Simulation summary

We ran r2SCAN on Ir3FeLa2As4 (P-4m2) and found that its ħω_p is 2.39 eV, its √⟨v_F²⟩ is 3.09 ×10⁵ m/s, its interconnect figure of merit ρλ is 29.0 ×10⁻¹⁶ Ω m², its plasma frequency along the direction where it is lowest is 1.90 eV, its Drude plasma energy (maximum over directions) is 2.61 eV and its ρλ product along the best axis is 25.9 ×10⁻¹⁶ Ω m².
When AlAg3Ca4 (Pmm2) is calculated with r2SCAN, the ħω_p is 3.75 eV, the √⟨v_F²⟩ is 4.72 ×10⁵ m/s, the interconnect figure of merit ρλ is 18.1 ×10⁻¹⁶ Ω m², the plasma frequency along the direction where it is lowest is 3.07 eV, the Drude plasma energy (maximum over directions) is 4.33 eV and the ρλ product along the best axis is 14.1 ×10⁻¹⁶ Ω m².
We ran r2SCAN on ZnRh4Y3 (R-3m) and found that its ħω_p is 4.66 eV, its √⟨v_F²⟩ is 6.90 ×10⁵ m/s, its interconnect figure of merit ρλ is 16.6 ×10⁻¹⁶ Ω m², its plasma frequency along the direction where it is lowest is 4.61 eV, its Drude plasma energy (maximum over directions) is 4.76 eV and its ρλ product along the best axis is 15.9 ×10⁻¹⁶ Ω m².
We ran r2SCAN+rVV10 on Sr4BiSbN (Cmcm) and found that its ħω_p is 2.13 eV, its √⟨v_F²⟩ is 3.28 ×10⁵ m/s, its interconnect figure of merit ρλ is 37.7 ×10⁻¹⁶ Ω m², its plasma frequency along the direction where it is lowest is 1.61 eV, its Drude plasma energy (maximum over directions) is 2.37 eV and its ρλ product along the best axis is 30.8 ×10⁻¹⁶ Ω m².
We ran r2SCAN on Pd3IrV2 (Pmm2) and found that its ħω_p is 2.83 eV, its √⟨v_F²⟩ is 2.48 ×10⁵ m/s, its interconnect figure of merit ρλ is 18.5 ×10⁻¹⁶ Ω m², its plasma frequency along the direction where it is lowest is 2.32 eV, its Drude plasma energy (maximum over directions) is 3.59 eV and its ρλ product along the best axis is 13.3 ×10⁻¹⁶ Ω m².
When Ca2Cu4Zn3Ga (P-4m2) is calculated with r2SCAN, the ħω_p is 5.69 eV, the √⟨v_F²⟩ is 7.29 ×10⁵ m/s, the interconnect figure of merit ρλ is 11.8 ×10⁻¹⁶ Ω m², the plasma frequency along the direction where it is lowest is 4.65 eV, the Drude plasma energy (maximum over directions) is 6.14 eV and the ρλ product along the best axis is 9.96 ×10⁻¹⁶ Ω m².
When RhSc3C4 (Immm) is calculated with r2SCAN, the ħω_p is 3.51 eV, the √⟨v_F²⟩ is 4.27 ×10⁵ m/s, the interconnect figure of merit ρλ is 18.0 ×10⁻¹⁶ Ω m², the plasma frequency along the direction where it is lowest is 1.45 eV, the Drude plasma energy (maximum over directions) is 4.20 eV and the ρλ product along the best axis is 11.9 ×10⁻¹⁶ Ω m².
We ran r2SCAN on WRu4Ga3 (R-3m) and found that its ħω_p is 3.51 eV, its √⟨v_F²⟩ is 4.63 ×10⁵ m/s, its interconnect figure of merit ρλ is 19.1 ×10⁻¹⁶ Ω m², its plasma frequency along the direction where it is lowest is 2.96 eV, its Drude plasma energy (maximum over directions) is 3.75 eV and its ρλ product along the best axis is 16.8 ×10⁻¹⁶ Ω m².
We ran r2SCAN on PdMg4Sb (C2/c) and found that its ħω_p is 3.37 eV, its √⟨v_F²⟩ is 5.85 ×10⁵ m/s, its interconnect figure of merit ρλ is 27.7 ×10⁻¹⁶ Ω m², its plasma frequency along the direction where it is lowest is 2.90 eV, its Drude plasma energy (maximum over directions) is 4.12 eV and its ρλ product along the best axis is 20.9 ×10⁻¹⁶ Ω m².
We ran r2SCAN+rVV10 on Au3CuSr2Sb4 (P-4m2) and found that its ħω_p is 4.35 eV, its √⟨v_F²⟩ is 8.04 ×10⁵ m/s, its interconnect figure of merit ρλ is 22.4 ×10⁻¹⁶ Ω m², its plasma frequency along the direction where it is lowest is 2.18 eV, its Drude plasma energy (maximum over directions) is 5.10 eV and its ρλ product along the best axis is 16.5 ×10⁻¹⁶ Ω m².
We ran r2SCAN on IrRuLaP2 (P4/nmm) and found that its ħω_p is 3.69 eV, its √⟨v_F²⟩ is 5.52 ×10⁵ m/s, its interconnect figure of merit ρλ is 20.7 ×10⁻¹⁶ Ω m², its plasma frequency along the direction where it is lowest is 2.17 eV, its Drude plasma energy (maximum over directions) is 4.25 eV and its ρλ product along the best axis is 15.7 ×10⁻¹⁶ Ω m².
We ran r2SCAN on GdMgPt (P-62m) and found that its ħω_p is 3.13 eV, its √⟨v_F²⟩ is 3.64 ×10⁵ m/s, its interconnect figure of merit ρλ is 20.4 ×10⁻¹⁶ Ω m², its plasma frequency along the direction where it is lowest is 2.52 eV, its Drude plasma energy (maximum over directions) is 4.10 eV and its ρλ product along the best axis is 12.3 ×10⁻¹⁶ Ω m².
We ran r2SCAN on Sn6Ta6Sc (P6/mmm) and found that its ħω_p is 2.32 eV, its √⟨v_F²⟩ is 5.04 ×10⁵ m/s, its interconnect figure of merit ρλ is 48.7 ×10⁻¹⁶ Ω m², its plasma frequency along the direction where it is lowest is 2.31 eV, its Drude plasma energy (maximum over directions) is 2.33 eV and its ρλ product along the best axis is 44.7 ×10⁻¹⁶ Ω m².
We ran r2SCAN+rVV10 on BiSn4 (P2_1/c) and found that its ħω_p is 6.46 eV, its √⟨v_F²⟩ is 9.65 ×10⁵ m/s, its interconnect figure of merit ρλ is 12.1 ×10⁻¹⁶ Ω m², its plasma frequency along the direction where it is lowest is 6.29 eV, its Drude plasma energy (maximum over directions) is 6.67 eV and its ρλ product along the best axis is 11.5 ×10⁻¹⁶ Ω m².
We ran r2SCAN on GaRuCa2N (P4/mmm) and found that its ħω_p is 4.65 eV, its √⟨v_F²⟩ is 7.69 ×10⁵ m/s, its interconnect figure of merit ρλ is 17.7 ×10⁻¹⁶ Ω m², its plasma frequency along the direction where it is lowest is 4.22 eV, its Drude plasma energy (maximum over directions) is 4.85 eV and its ρλ product along the best axis is 16.4 ×10⁻¹⁶ Ω m².
We ran r2SCAN on Zn2Ni2Sr (I4/mmm) and found that its ħω_p is 4.17 eV, its √⟨v_F²⟩ is 4.85 ×10⁵ m/s, its interconnect figure of merit ρλ is 15.2 ×10⁻¹⁶ Ω m², its plasma frequency along the direction where it is lowest is 3.61 eV, its Drude plasma energy (maximum over directions) is 4.43 eV and its ρλ product along the best axis is 14.2 ×10⁻¹⁶ Ω m².
We ran r2SCAN on Ca2Zn6Sn (P-3m1) and found that its ħω_p is 4.66 eV, its √⟨v_F²⟩ is 7.12 ×10⁵ m/s, its interconnect figure of merit ρλ is 17.4 ×10⁻¹⁶ Ω m², its plasma frequency along the direction where it is lowest is 4.65 eV, its Drude plasma energy (maximum over directions) is 4.67 eV and its ρλ product along the best axis is 17.2 ×10⁻¹⁶ Ω m².
We ran r2SCAN on Pt2YbSi2 (I4/mmm) and found that its ħω_p is 4.60 eV, its √⟨v_F²⟩ is 4.13 ×10⁵ m/s, its interconnect figure of merit ρλ is 10.6 ×10⁻¹⁶ Ω m², its plasma frequency along the direction where it is lowest is 4.09 eV, its Drude plasma energy (maximum over directions) is 4.84 eV and its ρλ product along the best axis is 10.0 ×10⁻¹⁶ Ω m².
We ran r2SCAN on Ti3NbC (C2/m) and found that its ħω_p is 2.58 eV, its √⟨v_F²⟩ is 2.18 ×10⁵ m/s, its interconnect figure of merit ρλ is 17.3 ×10⁻¹⁶ Ω m², its plasma frequency along the direction where it is lowest is 2.37 eV, its Drude plasma energy (maximum over directions) is 2.68 eV and its ρλ product along the best axis is 15.8 ×10⁻¹⁶ Ω m².
When ZnCaSr3 (C2/m) is calculated with r2SCAN, the ħω_p is 1.52 eV, the √⟨v_F²⟩ is 2.30 ×10⁵ m/s, the interconnect figure of merit ρλ is 56.0 ×10⁻¹⁶ Ω m², the plasma frequency along the direction where it is lowest is 0.92 eV, the Drude plasma energy (maximum over directions) is 1.77 eV and the ρλ product along the best axis is 40.3 ×10⁻¹⁶ Ω m².
When NiAu4Zn2 (I4/mmm) is calculated with r2SCAN, the ħω_p is 3.58 eV, the √⟨v_F²⟩ is 6.15 ×10⁵ m/s, the interconnect figure of merit ρλ is 27.1 ×10⁻¹⁶ Ω m², the plasma frequency along the direction where it is lowest is 2.90 eV, the Drude plasma energy (maximum over directions) is 3.88 eV and the ρλ product along the best axis is 24.8 ×10⁻¹⁶ Ω m².
When SrAuZn2In (Imm2) is calculated with r2SCAN, the ħω_p is 5.82 eV, the √⟨v_F²⟩ is 7.75 ×10⁵ m/s, the interconnect figure of merit ρλ is 12.0 ×10⁻¹⁶ Ω m², the plasma frequency along the direction where it is lowest is 5.29 eV, the Drude plasma energy (maximum over directions) is 6.11 eV and the ρλ product along the best axis is 10.3 ×10⁻¹⁶ Ω m².
We ran r2SCAN on CuFeSc2 (Fm-3m) and found that its ħω_p is 3.72 eV, its √⟨v_F²⟩ is 3.02 ×10⁵ m/s and its interconnect figure of merit ρλ is 11.8 ×10⁻¹⁶ Ω m².
When W2AlB (P63/mmc) is calculated with r2SCAN, the ħω_p is 5.10 eV, the √⟨v_F²⟩ is 5.00 ×10⁵ m/s, the interconnect figure of merit ρλ is 10.9 ×10⁻¹⁶ Ω m², the plasma frequency along the direction where it is lowest is 3.23 eV, the Drude plasma energy (maximum over directions) is 5.82 eV and the ρλ product along the best axis is 8.73 ×10⁻¹⁶ Ω m².